| Formula | Space group | Case | Method | Result |
|---|---|---|---|---|
| wurtzite indium arsenide | P63mc, No. 186 | +2% [1-100] uniaxial strain | DFT (PBE) | E_strained − E_unstrained 2.328 meV atom⁻¹; σ (uniaxial, tension positive) 1.312 GPa |
| Cs2AgSbCl6 double perovskite | Fm-3m | +3% biaxial strain in the (001) plane | DFT (PBEsol) | E_strained − E_unstrained 6.756 meV atom⁻¹; average of the two in-plane principal stresses (tension taken as positive) 1.161 GPa |